{"formula": "Ti3V3C5N", "sg": "P4/mmm", "case": "neutral V vacancy (next to 6 C), 48-atom cell", "xc": "PBEsol", "electronic density of states near the Fermi level (within about 0.4 eV) [states/eV per atom]": 0.431, "DOS spin polarization near E_F [%]": 1.41, "maximum atom-resolved spin moment [Bohr magnetons]": 0.094}
{"formula": "tetragonal CaSi3", "sg": "I4/mmm", "case": "Bi_{Si} (site 2 of 2), on 1 of 48 sublattice sites", "xc": "LDA", "electronic density of states near the Fermi level (within about 0.4 eV) [states/eV per atom]": 0.333}
{"formula": "Eu5Pd2", "sg": "C2/c", "xc": "PBEsol", "electronic density of states near the Fermi level (within about 0.4 eV) [states/eV per atom]": 3.596, "DOS spin polarization near E_F [%]": 86.70, "maximum atom-resolved spin moment [Bohr magnetons]": 6.868}
{"formula": "tetragonal SnYSe2O", "sg": "P4/nmm", "xc": "r2SCAN+D3(BJ)", "electronic density of states near the Fermi level (within about 0.4 eV) [states/eV per atom]": 0.147}